DFT results

According to r²SCAN+rVV10, a surface Ti atom (bonded to 5 O, and to I of the adsorbate; 0.8 Å below the adsorbate-free surface's top heavy atom; one of 2 alike) beside intact adsorbed SiH2I2 on bare TiO₂ anatase (101) surface (θ = 0.86 nm⁻²) (remark: at best metastable, as a reacted form is lower) has a smallest bond length d(Ti–O) of 1.79 Å, a Ti-O bond length (max) of 2.03 Å and a surface–adsorbate Ti–I bond length of 3.28 Å. According to r²SCAN+rVV10, a Ti atom (bonded to 4 O, and to N of the surface) of intact adsorbed Ti(OMe)4 on β-Si₃N₄(0001) slab terminated by 6.0 NH₂ and 6.0 NH per square nanometer of surface (θ = 0.67 nm⁻²) has a smallest bond length d(Ti–O) of 1.83 Å, a Ti-O bond length (max) of 1.87 Å, a length of the Ti-N bond to the substrate of 2.27 Å and a vertical distance above the highest heavy atom of the adsorbate-free surface of 2.2 Å.